Calculated properties

| Crystal | Case | Method | Remark | Desorption energy [eV] |
|---|---|---|---|---|
| otherwise clean GaAs(001)-c(4×4)α | reaction CH3* → CH3(g) (desorption of a radical) at a surface Ga atom, a neighbouring As bears nothing, the dimer is the middle one of its block, 1.28 nm² cell | rev-vdW-DF2//r²SCAN+rVV10 | not checked against measurements | 1.96 |